Calculated properties

formula, symmetry, case, method, remark, result
Ba4OBr6, P6_3mc, "point defect Y_Ba (10-fold site), 1 in 16", r²SCAN, doubtful: two programs disagree under PBEsol, largest atomic spin magnetic moment 0.135 μ_B
In6P2As3Sb, P2/m, -, PET-MAD-S 1.6 (machine-learned potential), -, GH 31.63 GPa; Young's modulus (Voigt–Reuss–Hill average) 81.56 GPa; polycrystalline Poisson's ratio ν (Hill average) 0.289; polycrystalline P-wave velocity 4.032 km/s; transverse wave speed cT in a polycrystalline solid 2.195 km/s; elastic-constant Debye temperature TD 255.8 K
InGa7Te4S4, P3m1, "As substituting for Te (site 2 of 4), 1 in 12", rVV10, doubtful: the cell isn't fully relaxed, energy of substitution 0.7 eV
LaCuS2, P21/c, "Cd substituting for Cu, 25% Cd", LDA, -, calculated widest band gap in the vicinity of the Fermi level 0.433 eV; calculated HOMO-LUMO gap 0.000 eV
Pb2CaSrTe4, P2/m, "point defect Bi_Pb (site 1 of 2), 1 in 8", r²SCAN+rVV10, -, total magnetization of the cell 1 μ_B; largest atomic spin magnetic moment 0.469 μ_B
Ga2AlP3, P-4m2, "neutral Ga vacancy (site 2 of 3), 48-atom cell", r²SCAN, doubtful, total magnetization of the cell 0.185 μ_B; largest atomic spin magnetic moment 0.027 μ_B
Ta10W, C2/m, -, EAM (force field), without LO-TO splitting, top zone-centre optical mode 164 cm⁻¹
Zn2Cd3Se2Te3(100) slab, Imm2, 8.7 Å film, HSE06, -, VBM depth below vacuum 5.8 eV